{"compound": "rhombohedral Pd3AgSe6 (palladium silver selenide)", "space_group": "R3, #146", "system": "neutral silver antisite on the palladium site (AgPd) (site 1 of 3), 40-atom cell, from the pure elements", "method": "vdW-DF-C09", "remark": "doubtful: it includes the strain energy of another functional's geometry", "E_f [eV]": 1.04}